{"formula": "a 2-atom Ni cluster on monolayer MoTe2", "case": "unreacted with the surface", "xc": "HSE06+D3(BJ)//r2SCAN+rVV10", "remark": "the same calculation in r2SCAN+rVV10 missed its lab check; an atom lies within the surface; rests on an intact structure that is metastable against reacting with the surface; the flat form isn't level", "ΔE(upright or heaped − flat-lying) [eV]": 0.05}